Calculated properties

[PBE] Mg₂H₂O₃, 2D sheet, ε_biax = +3% in plane: ionization potential = 3.93 eV